Calculated properties

We ran r²SCAN on a (001)-oriented surface of CsTlF$_2$ in #12 (5.4 Å thick layer) and found that its surface energy is 0.18 J/m².

We ran optB88-vdW on a neutral palladium vacancy in La$_3$Pd in #63 (24-atom simulation cell) and found that its density of states within about 0.4 eV of the Fermi level is 1.323 states/eV per atom.

When Ti$_2$CrCo in #225 is calculated with r²SCAN (remark: doubtful), the elastic Debye temperature is 428.1 K.

We ran r²SCAN on a (0001)-oriented surface of D024 ZrPt$_3$ (11.5 Å thick layer) (remark: doubtful: the differences between the cells may be largely numerical noise or rounding) and found that its work function is 4.99 eV.

We ran rev-vdW-DF2 on In2Sb4TeSe7 in Pm and found that its density is 6.107 g/cm³, its mean distance to the nearest neighbour is 2.875 Å, its lattice constant a is 7.154 Å, its lattice constant b is 4.144 Å, its lattice constant c is 13.05 Å and its β of the conventional cell is 101.0 °.

We ran MS1 on a neutral Nb vacancy (next to 4 C and 2 N) in ZrNbCN in Pmm2 (32-atom cell, from the pure elements) (remark: doubtful: it includes the strain energy of another functional's geometry) and found that its formation energy is 3.94 eV.

When a (001)-oriented surface of Sc$_6$Ru$_5$Ge in #71 (6.7 Å thick layer) is calculated with r2SCAN+D3(BJ)-ATM+SOC (remark: doubtful: it includes the strain energy of another functional's geometry), the surface energy is 2.47 J/m².

We ran HSE on a (100)-oriented surface of ordered In$_{0.6}$Al$_{0.4}$Sb in #44 (6.8 Å thick layer) and found that its computed band gap is 0.68 eV.

We ran GGA-PBEsol on a gallium-on-aluminum substitution (site 4 of 4) in Mo$_3$Al$_8$ in #12 (substitution level 1/24) (remark: doubtful: the average over energy may be far from the value at the Fermi level itself, and can even change the other way) and found that its density of states within about 0.4 eV of the Fermi level is 0.202 states/eV per atom.

When Mn$_4$VFeAl$_2$ in #123 is calculated with GGA-PBEsol (remark: doubtful), the volume is 11.6 Å³ per atom.

We ran r2SCAN+D3(BJ) on As substituting for Te (site 1 of 3) in Ga8Te3Se5 in Pm (1 in 6) and found that its computed widest gap near the Fermi level is 0.872 eV and its computed gap between filled and empty levels is 0.000 eV.

When Cs$_2$SnBr$_3$ClI$_2$ in #42 is calculated with SCAN+rVV10, the mean electron effective mass is 0.42 electron masses.

When an antimony-on-selenium substitution in Cu$_2$CdSiS$_2$Se$_2$ in #42 (substitution level 1/8) is calculated with r²SCAN, the substitution energy is 1.94 eV.

When Hg2InSe in C2/m is calculated with PET-MAD-S 1.6+D3(BJ) (machine-learned potential) (remark: without LO-TO splitting), the highest zone-center phonon frequency is 208 cm⁻¹.

We ran r2SCAN+rVV10 on a sheet of BiRhBr$_6$ in #5 (2-layer-thick film) and found that its ionization potential is 6.56 eV.

When Lu substituting for Sn in α-PbO2-type SnO2 in Pbcn (25% Lu) is calculated with GGA-PBEsol, the net spin moment of the cell is 1 μB and the largest spin moment on one atom is 0.177 μB.